rev-vdW-DF2 predicts that the band of the scissor of SiH2 bonded to C and Ge (one mode per cell) at the reacting site after the step SiH3CH3(g) → SiH2CH3* + H* (at neighbouring atoms of two dimers in one row (bare Si and bare Ge)) on (2×1) reconstruction of clean Si(001) (simulation cell of 2.4 nm²) (remark: the product may have lower forms) has an ω_harm of 904 cm-1.